DFT results

Within LDA, CoPdCuIn [F-43m] is found to have a density of 10.60 g/cm³, a mean distance to the nearest neighbour of 2.596 Å, a lattice constant a of 5.995 Å and a mean distance from the Pd site to its 8 nearest neighbours of 2.596 Å.
ordered HgS<sub>0.75</sub>Se<sub>0.25</sub> [P3m1] was studied in r2SCAN, where its density equals 7.502 g/cm³, its lattice constant a equals 4.243 Å and its mean distance from the Hg site to its 4 nearest neighbours equals 2.601 Å.
Within PBE, SnC<sub>7</sub> [P-43m] is found to have a density of 5.167 g/cm³, a mean distance to the nearest neighbour of 1.718 Å, a lattice constant a of 4.024 Å and a mean distance from the C site to its 4 nearest neighbours of 1.723 Å.
Within r2SCAN, LaCu<sub>4</sub>Al<sub>8</sub> [I4/mmm] is found to have a density of 5.030 g/cm³, a mean distance to the nearest neighbour of 2.634 Å, a lattice constant a of 8.857 Å, a lattice constant c of 5.125 Å and a mean distance from the La site to its 20 nearest neighbours of 3.268 Å.
Nb<sub>4</sub>Se<sub>3</sub> [R-3m] was studied in rev-vdW-DF2, where its density equals 7.852 g/cm³, its mean distance to the nearest neighbour equals 2.664 Å, its lattice constant a equals 3.305 Å, its lattice constant c equals 40.82 Å and its mean distance from the Nb site to its 6 nearest neighbours equals 2.720 Å.
Ba<sub>2</sub>ScNbO<sub>6</sub> [P4/mmm] was studied in PBEsol, where its density equals 6.075 g/cm³, its mean distance to the nearest neighbour equals 2.167 Å, its lattice constant a equals 4.099 Å, its lattice constant c equals 8.273 Å and its mean distance from the Sc site to its 6 nearest neighbours equals 2.099 Å.
Within r2SCAN+D3(BJ), TaMoS<sub>3</sub>Se [P3m1] is found to have a density of 6.490 g/cm³, a mean distance to the nearest neighbour of 2.455 Å, a lattice constant a of 3.281 Å, a lattice constant c of 12.41 Å and a mean distance from the Mo site to its 6 nearest neighbours of 2.473 Å.
KCaI3 [Pm-3m] was studied in r2SCAN, where its density equals 3.287 g/cm³, its mean distance to the nearest neighbour equals 3.328 Å, its lattice constant a equals 6.148 Å and its mean distance from the Ca site to its 6 nearest neighbours equals 3.074 Å. Measurements on KCaI3 (Cmcm) find a density of 3.81 g/cm³.
Within PBEsol, Pb<sub>2</sub>GeSe<sub>3</sub> [P-3m1] (P-3m1 ordering, 17% unlike pairs) is found to have a density of 7.721 g/cm³, a mean distance to the nearest neighbour of 2.945 Å, a lattice constant a of 4.169 Å and a lattice constant c of 20.68 Å.
Within PBE, LiO [P4<sub>2</sub>/mmc] is found to have a density of 1.780 g/cm³, a mean distance to the nearest neighbour of 1.921 Å, a lattice constant a of 3.344 Å, a lattice constant c of 3.829 Å and a mean distance from the Li site to its 4 nearest neighbours of 1.926 Å. As measured, LiO (hexagonal, P63/mmc) has a density of 2.363 g/cm³.
rock salt SnSb (+0.5% uniaxial deformation along [001]) was studied in r2SCAN, where its density equals 6.878 g/cm³, its mean distance to the nearest neighbour equals 3.067 Å, its shortest distance from Sb to its first shell of neighbours equals 3.067 Å, its longest distance from Sb to its first shell of neighbours equals 3.085 Å and its mean transverse strain equals -0.071 %. Experimentally, unstrained SnSb (B1, Fm-3m) has a density of 6.94 g/cm³.
Within r2SCAN, Ag<sub>2</sub>InTaO<sub>5</sub> [P4mm] is found to have a density of 7.560 g/cm³, a mean distance to the nearest neighbour of 2.092 Å, a lattice constant a of 3.978 Å, a lattice constant c of 8.212 Å and a mean distance from the Ta site to its first shell of neighbours of 1.801 Å.
Within PBE, Nb<sub>3</sub>Sb [Pm-3n] (-1.6% uniaxial deformation along [001]) is found to have a density of 9.086 g/cm³, a mean distance to the nearest neighbour of 2.702 Å, a shortest distance from Nb to its first shell of neighbours of 2.600 Å, a longest distance from Nb to its first shell of neighbours of 3.240 Å and a mean transverse strain of 0.392 %. Measurements on unstrained Nb3Sb (β-W, Pm-3n) find a density of 9.126 g/cm³.
Within PBE, MgMnOSe [Pm] is found to have a density of 4.710 g/cm³, a mean distance to the nearest neighbour of 2.261 Å, a lattice constant a of 6.254 Å, a lattice constant b of 3.315 Å, a lattice constant c of 6.477 Å and a β of the conventional cell of 113.8 °.
ordered Cs<sub>1.5</sub>K<sub>1.5</sub>OBr [Fmmm] was studied in PBE, where its density equals 3.338 g/cm³, its mean distance to the nearest neighbour equals 2.983 Å, its lattice constant a equals 10.54 Å, its lattice constant b equals 11.25 Å, its lattice constant c equals 11.87 Å and its mean distance from the K site to its 2 nearest neighbours equals 2.653 Å.
MgLu<sub>2</sub>C<sub>2</sub> [P-3m1] was studied in PBE, where its density equals 8.632 g/cm³, its mean distance to the nearest neighbour equals 2.459 Å, its lattice constant a equals 4.141 Å, its lattice constant c equals 5.160 Å and its mean distance from the Lu site to its 4 nearest neighbours equals 2.437 Å.
Within PBE, B1 YSb is found to have a density of 5.858 g/cm³, a mean distance to the nearest neighbour of 3.102 Å, a lattice constant a of 6.205 Å and a mean distance from the Sb site to its 6 nearest neighbours of 3.102 Å. Experimentally, it has a density of 5.97 g/cm³ (298 K) and a = 6.165 Å (NaCl type).
CSi7 [R3m] was studied in PBEsol, where its density equals 2.472 g/cm³, its mean distance to the nearest neighbour equals 2.179 Å, its lattice constant a equals 3.654 Å, its lattice constant c equals 36.37 Å and its mean distance from the C site to its 4 nearest neighbours equals 2.110 Å.
Within PBE, SrAl<sub>3</sub>Ga [Cccm] is found to have a density of 3.543 g/cm³, a mean distance to the nearest neighbour of 2.801 Å, a lattice constant a of 6.332 Å, a lattice constant b of 11.09 Å and a lattice constant c of 6.360 Å.
BiSeCl [Pnma] was studied in PBE+D3(BJ), where its density equals 6.516 g/cm³, its mean distance to the nearest neighbour equals 2.839 Å, its lattice constant a equals 7.050 Å, its lattice constant b equals 4.005 Å, its lattice constant c equals 11.67 Å and its mean distance from the Se site to its 3 nearest neighbours equals 2.815 Å.
Within PBEsol, B2 CaCd is found to have a density of 4.715 g/cm³, a mean distance to the nearest neighbour of 3.267 Å, a lattice constant a of 3.773 Å and a mean distance from the Ca site to its 8 nearest neighbours of 3.267 Å. Experimentally, it has a = 3.83 Å (bcc).
Within PBEsol, PtAu<sub>2</sub>CdZn<sub>4</sub> [R-3m] is found to have a density of 12.95 g/cm³, a mean distance to the nearest neighbour of 2.635 Å, a lattice constant a of 4.432 Å, a lattice constant c of 21.78 Å and a mean distance from the Pt site to its 8 nearest neighbours of 2.639 Å.
NbCl<sub>5</sub> [Immm] was studied in PBE+D3(BJ), where its density equals 2.962 g/cm³, its mean distance to the nearest neighbour equals 2.467 Å, its lattice constant a equals 4.190 Å, its lattice constant b equals 6.804 Å, its lattice constant c equals 10.62 Å and its shortest distance from Nb to another atom equals 2.284 Å. Measurements on NbCl5 (C2/m) find a density of 2.75 g/cm³ (given as specific gravity).
Within r2SCAN, ordered AlP<sub>0.75</sub>Sb<sub>0.25</sub> [Amm2] is found to have a density of 2.971 g/cm³, a mean distance to the nearest neighbour of 2.408 Å, a lattice constant a of 3.991 Å, a lattice constant b of 7.997 Å, a lattice constant c of 11.30 Å and a mean distance from the Al site to its 4 nearest neighbours of 2.449 Å.
SbTaS<sub>4</sub> [P-6m2] was studied in rVV10, where its density equals 5.466 g/cm³, its mean distance to the nearest neighbour equals 2.602 Å, its lattice constant a equals 3.485 Å, its lattice constant c equals 12.45 Å and its mean distance from the Ta site to its 6 nearest neighbours equals 2.532 Å.
Within PBE, Ta7WCN5 [Amm2] is found to have a density of 15.25 g/cm³, a mean distance to the nearest neighbour of 2.172 Å, a lattice constant a of 6.237 Å, a lattice constant b of 6.200 Å, a lattice constant c of 8.633 Å and a mean distance from the Ta site to its first shell of neighbours of 2.194 Å.
alpha-K<sub>2</sub>CO<sub>3</sub> was studied in r2SCAN, where its density equals 2.353 g/cm³, its mean distance to the nearest neighbour equals 1.788 Å, its lattice constant a equals 5.754 Å, its lattice constant c equals 6.803 Å and its mean distance from the K site to its 6 nearest neighbours equals 2.773 Å. In the lab, it shows a = 5.7, c = 7.31 Å (α, 823 K). In the lab, K2CO3 (monoclinic, P21/c) shows a density of 2.43 g/cm³ (given as specific gravity).
Within PBE, MgO is found to have a density of 3.478 g/cm³, a mean distance to the nearest neighbour of 2.127 Å, a lattice constant a of 4.254 Å and a mean distance from the O site to its 6 nearest neighbours of 2.127 Å. Measurements on it find a density of 3.58 g/cm³ (Irtran 5) and a = 4.212 Å (fcc, 298 K).
ordered GeZr<sub>0.5</sub>Hf<sub>0.5</sub>O<sub>3</sub> [Pmm2] was studied in PBEsol, where its density equals 6.203 g/cm³, its mean distance to the nearest neighbour equals 2.045 Å, its lattice constant a equals 3.992 Å, its lattice constant b equals 7.986 Å, its lattice constant c equals 4.291 Å and its mean distance from the Hf site to its 3 nearest neighbours equals 2.007 Å.
Ga<sub>2</sub>NP [P3m1] was studied in PBE, where its density equals 4.757 g/cm³, its mean distance to the nearest neighbour equals 2.105 Å, its lattice constant a equals 3.562 Å, its lattice constant c equals 11.72 Å and its mean distance from the P site to its 4 nearest neighbours equals 2.298 Å.
MgTiO<sub>3</sub> [R3m] was studied in PBE, where its density equals 3.308 g/cm³, its mean distance to the nearest neighbour equals 1.875 Å, its lattice constant a equals 5.435 Å, its lattice constant c equals 7.074 Å and its mean distance from the Mg site to its 12 nearest neighbours equals 2.724 Å. In experiments on MgTiO3 (geikielite, R-3), the density is 4.05 g/cm³ (natural mineral, specific gravity).
Within PBE, NaTl [P4/mmm] (Pm-3m order) is found to have a density of 6.632 g/cm³ and a mean distance to the nearest neighbour of 3.332 Å.